DFT results

With r2SCAN, we obtain for hexagonal PtSiY [P-6m2, #187] an ε″ (interband, 0.5 eV) of 5.8, an ε″ (interband, 0.75 eV) of 24, an ε″ (interband, 1 eV) of 29, an ε″ (interband, 1.25 eV) of 22, an ε″ (interband, 1.5 eV) of 17 and an ε″ (interband, 2 eV) of 10. With r2SCAN, we obtain for rhombohedral GaMg2Pd4Sn [R-3m, #166] an ε″ (interband, 0.5 eV) of 131, an ε″ (interband, 0.75 eV) of 37, an ε″ (interband, 1 eV) of 13, an ε″ (interband, 1.25 eV) of 6.0, an ε″ (interband, 1.5 eV) of 3.0 and an ε″ (interband, 2 eV) of 2.8. Calculations on orthorhombic In2Ni [Fddd, #70] with r2SCAN yield an ε″ (interband, 0.5 eV) of 102, an ε″ (interband, 0.75 eV) of 69, an ε″ (interband, 1 eV) of 40, an ε″ (interband, 1.25 eV) of 29, an ε″ (interband, 1.5 eV) of 16 and an ε″ (interband, 2 eV) of 18. Calculations on tetragonal In6YZn [P4/mmm, #123] with r2SCAN yield an ε″ (interband, 3 eV) of 9.9 and an ε″ (interband, 5 eV) of 3.0. With r2SCAN, we obtain for orthorhombic Cu2Pd3Y3 [Cmcm, #63] an ε″ (interband, 0.5 eV) of 76, an ε″ (interband, 0.75 eV) of 45, an ε″ (interband, 1 eV) of 35, an ε″ (interband, 1.25 eV) of 31, an ε″ (interband, 1.5 eV) of 23 and an ε″ (interband, 2 eV) of 14. With r2SCAN, we obtain for cubic BeRu2W [Fm-3m, #225] an ε″ (interband, 3 eV) of 41 and an ε″ (interband, 5 eV) of 11. Calculations on orthorhombic Ag5Mg7Sr [Imm2, #44] with r2SCAN yield an ε″ (interband, 3 eV) of 4.6 and an ε″ (interband, 5 eV) of 2.7. Calculations on orthorhombic CuNbPt2 [Pmmn, #59] with r2SCAN yield an ε″ (interband, 0.5 eV) of 36, an ε″ (interband, 0.75 eV) of 19, an ε″ (interband, 1 eV) of 19, an ε″ (interband, 1.25 eV) of 30, an ε″ (interband, 1.5 eV) of 30 and an ε″ (interband, 2 eV) of 28. With r2SCAN, we obtain for orthorhombic Al2La8Rh [Immm, #71] an ε″ (interband, 0.5 eV) of 89, an ε″ (interband, 0.75 eV) of 60, an ε″ (interband, 1 eV) of 47, an ε″ (interband, 1.25 eV) of 43, an ε″ (interband, 1.5 eV) of 33 and an ε″ (interband, 2 eV) of 23. With r2SCAN, we obtain for hexagonal AuPt2Zn3Zr3 [P-62m, #189] an ε″ (interband, 0.5 eV) of 85, an ε″ (interband, 0.75 eV) of 39, an ε″ (interband, 1 eV) of 24, an ε″ (interband, 1.25 eV) of 19, an ε″ (interband, 1.5 eV) of 23 and an ε″ (interband, 2 eV) of 31. Calculations on monoclinic Al4Sr3Zn2 [C2/m, #12] with r2SCAN yield an ε″ (interband, 0.5 eV) of 47, an ε″ (interband, 0.75 eV) of 32, an ε″ (interband, 1 eV) of 29, an ε″ (interband, 1.25 eV) of 29, an ε″ (interband, 1.5 eV) of 20 and an ε″ (interband, 2 eV) of 18. With r2SCAN, we obtain for orthorhombic NbRh3Zn2 [Cmmm, #65] an ε″ (interband, 0.5 eV) of 50, an ε″ (interband, 0.75 eV) of 41, an ε″ (interband, 1 eV) of 31, an ε″ (interband, 1.25 eV) of 24, an ε″ (interband, 1.5 eV) of 22 and an ε″ (interband, 2 eV) of 19. Calculations on orthorhombic Al4PdRhSr2 [Amm2, #38] with r2SCAN yield an ε″ (interband, 3 eV) of 7.5 and an ε″ (interband, 5 eV) of 4.8. Calculations on rhombohedral B2CaPd7Sr2 [R-3m, #166] with r2SCAN yield an ε″ (interband, 0.5 eV) of 51, an ε″ (interband, 0.75 eV) of 51, an ε″ (interband, 1 eV) of 39, an ε″ (interband, 1.25 eV) of 27, an ε″ (interband, 1.5 eV) of 19 and an ε″ (interband, 2 eV) of 16. Calculations on tetragonal FeMn2 [I4/mmm, #139] with r2SCAN yield an ε″ (interband, 0.5 eV) of 53, an ε″ (interband, 0.75 eV) of 41, an ε″ (interband, 1 eV) of 46, an ε″ (interband, 1.25 eV) of 36, an ε″ (interband, 1.5 eV) of 39 and an ε″ (interband, 2 eV) of 16. Calculations on Cr5Al [Cmmm] with r2SCAN yield an ε″ (interband, 0.5 eV) of 7.5, an ε″ (interband, 0.75 eV) of 16, an ε″ (interband, 1 eV) of 25, an ε″ (interband, 1.25 eV) of 27, an ε″ (interband, 1.5 eV) of 33 and an ε″ (interband, 2 eV) of 24. Calculations on CrRuGa [I4mm] with r2SCAN yield an ε″ (interband, 3 eV) of 21 and an ε″ (interband, 5 eV) of 11. With r2SCAN, we obtain for tetragonal BiHfPd6 [P4/mmm, #123] an ε″ (interband, 0.5 eV) of 32, an ε″ (interband, 0.75 eV) of 32, an ε″ (interband, 1 eV) of 34, an ε″ (interband, 1.25 eV) of 33, an ε″ (interband, 1.5 eV) of 34 and an ε″ (interband, 2 eV) of 25. Calculations on hexagonal AmO2Rb [P63/mmc, #194] with r2SCAN yield an ε″ (interband, 3 eV) of 1.3 and an ε″ (interband, 5 eV) of 1.6. With r2SCAN, we obtain for tetragonal CaGe2Rh2 [I4/mmm, #139] an ε″ (interband, 3 eV) of 11 and an ε″ (interband, 5 eV) of 5.9. With r2SCAN, we obtain for tetragonal MgPtRhSn [I-4m2, #119] an ε″ (interband, 0.5 eV) of 18, an ε″ (interband, 0.75 eV) of 28, an ε″ (interband, 1 eV) of 18, an ε″ (interband, 1.25 eV) of 14, an ε″ (interband, 1.5 eV) of 12 and an ε″ (interband, 2 eV) of 11. With r2SCAN, we obtain for orthorhombic Au5InLa6 [Immm, #71] an ε″ (interband, 0.5 eV) of 75, an ε″ (interband, 0.75 eV) of 42, an ε″ (interband, 1 eV) of 29, an ε″ (interband, 1.25 eV) of 24, an ε″ (interband, 1.5 eV) of 20 and an ε″ (interband, 2 eV) of 16. Calculations on tetragonal Al3Ba2In4Mg [P-4m2, #115] with r2SCAN yield an ε″ (interband, 0.5 eV) of 42, an ε″ (interband, 0.75 eV) of 28, an ε″ (interband, 1 eV) of 25, an ε″ (interband, 1.25 eV) of 22, an ε″ (interband, 1.5 eV) of 25 and an ε″ (interband, 2 eV) of 27. With r2SCAN, we obtain for cubic MgNiRhZn [F-43m, #216] an ε″ (interband, 3 eV) of 8.2 and an ε″ (interband, 5 eV) of 6.1. With r2SCAN, we obtain for TiCoPtCu [Pmmm] an ε″ (interband, 3 eV) of 22 and an ε″ (interband, 5 eV) of 7.6. Calculations on orthorhombic AuCa3Pd2 [Cmmm, #65] with r2SCAN yield an ε″ (interband, 3 eV) of 4.3 and an ε″ (interband, 5 eV) of 4.2. With r2SCAN, we obtain for hexagonal In3La3Pd2Zn [P-62m, #189] an ε″ (interband, 3 eV) of 12 and an ε″ (interband, 5 eV) of 7.4. Calculations on hexagonal Pt2RhZn3Zr3 [P-62m, #189] with r2SCAN yield an ε″ (interband, 3 eV) of 16 and an ε″ (interband, 5 eV) of 9.9. With r2SCAN, we obtain for rhombohedral Au4CuIn2Sr [R-3m, #166] an ε″ (interband, 0.5 eV) of 52, an ε″ (interband, 0.75 eV) of 23, an ε″ (interband, 1 eV) of 28, an ε″ (interband, 1.25 eV) of 24, an ε″ (interband, 1.5 eV) of 23 and an ε″ (interband, 2 eV) of 18. With r2SCAN, we obtain for tetragonal Ir4Sb3Sr2Zn [P-4m2, #115] an ε″ (interband, 0.5 eV) of 44, an ε″ (interband, 0.75 eV) of 37, an ε″ (interband, 1 eV) of 33, an ε″ (interband, 1.25 eV) of 25, an ε″ (interband, 1.5 eV) of 19 and an ε″ (interband, 2 eV) of 18. Calculations on CaZn5 [Pnma] with r2SCAN yield an ε″ (interband, 0.5 eV) of 82, an ε″ (interband, 0.75 eV) of 52, an ε″ (interband, 1 eV) of 34, an ε″ (interband, 1.25 eV) of 31, an ε″ (interband, 1.5 eV) of 27 and an ε″ (interband, 2 eV) of 28. Calculations on orthorhombic In2Ir2NiZnZr3 [Amm2, #38] with r2SCAN yield an ε″ (interband, 0.5 eV) of 87, an ε″ (interband, 0.75 eV) of 41, an ε″ (interband, 1 eV) of 24, an ε″ (interband, 1.25 eV) of 26, an ε″ (interband, 1.5 eV) of 26 and an ε″ (interband, 2 eV) of 24.